Calculated properties

Q: What does HISS give for the H-Cl pair (H$_{\mathrm{i}}$–Cl$_{\mathrm{C}}$) in 4H-silicon carbide (P6$_3$mc) (C k-site, spin moment 1 μB at q = +1, 0 μB at q = 0, not the ground-state structure at q = 0 but a metastable one) (remark: depends on the cell's size; such values missed their lab check)?
A: The emission bandwidth at 0 K for hole capture by a center of charge 0 is 0.51 eV.

Q: What does HSE06 give for the H-Ga pair (H$_{\mathrm{i}}$–Ga$_{\mathrm{Si}}$) in zinc blende Si$_{0.5}$Ge$_{0.5}$ (chemically ordered alloy, total spin moment of 1 μ_B in the -1 charge state and 0 μ_B in the -2 charge state, with the -1 state in a metastable geometry) (remark: one charge is never the lowest (negative U); the pair isn't bound at some charges; depends on the cell's size; such values missed their lab check)?
A: The PL band width W(0 K) for electron capture by the -1 state is 0.12 eV and the emission bandwidth at 0 K for hole capture by a center of charge -2 is 0.09 eV.

Q: What does HISS give for Au substituting for Ti (Au$_{\mathrm{Ti}}$) in rutile titania (net spin moment of 1 μB for the 0 charge state and 0 μB for the -1, metastable (not ground-state) structure at 0 and -1) (remark: one charge is never the lowest (negative U); depends on the cell's size; a lower state was found; such values missed their lab check)?
A: The PL band width W(0 K) for electron capture by the 0 state is 0.59 eV.

Task: estimate the r2SCAN result for Sn substituting for La (Sn$_{\mathrm{La}}$) in A-type lanthana (M$_{tot}$ = 0 μ_B at q = +1, M$_{tot}$ = 1 μ_B at q = 0, metastable state at q = +1) (remark: one charge is never the lowest (negative U); the host also self-traps holes; such values missed their lab check).
Answer: emission bandwidth at 0 K for hole capture by a center of charge 0 0.45 eV

Task: estimate the r2SCAN result for S on O's site next to a vacancy of O in monoclinic HfO2 (P21/c) (on the O site with 3 Hf neighbours at a mean 2.08 Å and the O site with 3 Hf neighbours at a mean 2.08 Å, net spin 0 μB at charge +2 and 1 μB at charge +1, in a metastable form at charge +1) (remark: it has rearranged away from the named sites; the host also self-traps holes; such values missed their lab check).
Answer: emission bandwidth at 0 K for hole capture by a center of charge +1 0.48 eV

Task: estimate the DD-r2SCAN result for the O-Zr pair (O$_{\mathrm{i}}$–Zr$_{\mathrm{Si}}$) in α-quartz silicon dioxide (P3$_2$21) (spin state with total moment 0 μB for defect charge 0 and 1 μB for defect charge -1) (remark: a lower electronic state was found; such values missed their lab check).
Answer: emission bandwidth at 0 K for hole capture by a center of charge -1 0.76 eV

Q: What does HISS give for Sb substituting for Zr (Sb$_{\mathrm{Zr}}$) in monoclinic zirconium dioxide (P2$_1$/c) (spin state with total moment 1 μB for defect charge 0 and 0 μB for defect charge -1) (remark: one charge is never the lowest (negative U); the host also self-traps holes; such values missed their lab check)?
A: The emission bandwidth at 0 K for hole capture by a center of charge -1 is 0.55 eV.

Task: estimate the HSE06 result for Os substituting for Ge (Os$_{\mathrm{Ge}}$) in tetragonal germania (spin state with total moment 2 μB for defect charge 0 and 1 μB for defect charge -1) (remark: such values missed their lab check).
Answer: emission bandwidth at 0 K for hole capture by a center of charge -1 0.58 eV

Task: estimate the r2SCAN result for Sn substituting for Al (Sn$_{\mathrm{Al}}$) in corundum (aluminum oxide) (spin state with total moment 1 μB for defect charge 0 and 0 μB for defect charge -1) (remark: one charge is never the lowest (negative U); such values missed their lab check).
Answer: emission bandwidth at 0 K for hole capture by a center of charge -1 0.67 eV

Q: What does HISS give for Tc on Si's site in diamond cubic Si (Fd-3m) (net spin 2 μB at charge +1 and 1 μB at charge 0) (remark: such values missed their lab check)?
A: The PL band width W(0 K) for electron capture by the +1 state is 0.14 eV and the emission bandwidth at 0 K for hole capture by a center of charge 0 is 0.13 eV.

Q: What does r2SCAN give for Sb substituting for Hf (Sb$_{\mathrm{Hf}}$) in ordered Hf$_{0.5}$Zr$_{0.5}$O$_2$ (Pc) (spin state with total moment 0 μB for defect charge +1 and 1 μB for defect charge 0) (remark: one charge is never the lowest (negative U); the host also self-traps holes; such values missed their lab check)?
A: The emission bandwidth at 0 K for hole capture by a center of charge 0 is 0.55 eV.

Task: estimate the HSE06 result for Co on Y's site in cubic Y2O3 (Ia-3) (on the Y site with 6 O neighbours at a mean 2.28 Å, net spin 4 μB at charge 0 and 3 μB at charge -1) (remark: such values missed their lab check).
Answer: PL band width W(0 K) for electron capture by the 0 state 0.60 eV

Q: What does HISS give for B on Ga's site next to Li on Ga's site in wurtzite GaN (P63mc) (net spin 1 μB at charge -1 and 0 μB at charge -2) (remark: such values missed their lab check)?
A: The PL band width W(0 K) for electron capture by the -1 state is 0.52 eV and the emission bandwidth at 0 K for hole capture by a center of charge -2 is 0.50 eV.

Q: What does HSE06 give for the vacancy-Al pair (V$_{\mathrm{O}}$–Al$_{\mathrm{Ga}}$) in beta-gallium(III) oxide (C2/m) (O site with 3 Ga neighbours at a mean 1.91 Å and Ga site with 6 O neighbours at a mean 2.00 Å, magnetic moment 1 μ_B at q = +1 and 0 μ_B at q = 0, metastable configuration at q = 0) (remark: one charge is never the lowest (negative U); the pair isn't bound at some charges; the host also self-traps holes; such values missed their lab check)?
A: The emission bandwidth at 0 K for hole capture by a center of charge 0 is 0.52 eV.

Task: estimate the HISS result for a N vacancy (V$_{\mathrm{N}}$) in cubic BN (boron nitride) (F$\bar{4}$3m) (spin state with total moment 0 μB for defect charge +3 and 1 μB for defect charge +2) (remark: such values missed their lab check).
Answer: PL band width W(0 K) for electron capture by the +3 state 0.71 eV

Task: estimate the r2SCAN result for Fe substituting for Ga (Fe$_{\mathrm{Ga}}$) in zinc blende gallium(III) arsenide (spin state with total moment 5 μB for defect charge 0 and 4 μB for defect charge -1) (remark: such values missed their lab check).
Answer: PL band width W(0 K) for electron capture by the 0 state 0.09 eV and emission bandwidth at 0 K for hole capture by a center of charge -1 0.09 eV